When the band of the C-C stretch of CH3 bonded to C (mixed with the N-C stretch of CH2 bonded to C and N; Si-N stretch of NH bonded to Hf and Si; the lower in wavenumber of 2 such; 2 modes per cell) at the reacting site after the step N-H* + Hf(NEtMe)4 → N-Hf(NEtMe)3* + HNEtMe on β-Si3N4(0001) with 6.0 NH2 and 6.0 NH per nm² (1.5 nm² cell) is calculated with r²SCAN+rVV10 (remark: not checked against measurements; the product may have lower forms), the infrared intensity (per cell, field normal to the surface) is 48 km/mol.

We ran r²SCAN+rVV10 on the band of the antisymmetric C-H stretch of CH3 bonded to N (the higher in wavenumber of 2 such; 2 modes per cell) at the reacting site before the step O-Hf(C5H5)(NMe2)(OH)* + H2O → O-Hf(C5H5)(OH)2* + HNMe2 (earlier: HfCp(NMe2)3 binds at O-H and loses NMe2 as HNMe2, then H2O replaces the grafted group's NMe2 with OH, releasing HNMe2) on (101) surface of α-cristobalite SiO₂ with 4.9 Q³ silanols/nm² (in-plane cell area of 1.6 nm²) (remark: not checked against measurements) and found that its infrared intensity (per cell, field normal to the surface) is 2.1 km/mol.

When the band of the symmetric Si-H stretch of SiH3 bonded to Si (one mode per cell) at the reacting site after the step Si2H6(g) → Si2H5* + H* (at two neighbouring top atoms (bare Si and bare Si)) on otherwise H-covered Si(111) (1.2 nm² cell) is calculated with r²SCAN+rVV10 (remark: not checked against measurements; the product may have lower forms), the infrared intensity (per cell, field normal to the surface) is 55 km/mol.

When the band of the O-H stretch of weakly hydrogen-bonded OH bonded to Ga (one mode per cell) at the reacting site before the step O-H* + O-AlMe2* → (O)2AlMe* + CH4 (earlier: AlMe3 monomer binds at O-H and loses Me as CH4) on amorphous InGaZnO4 with 6.9 OH per nm² (1.2 nm² cell) is calculated with r²SCAN+rVV10 (remark: not checked against measurements; one small patch, and a learned potential made the glass; noisy force constants), the infrared intensity (per cell, field normal to the surface) is 17 km/mol.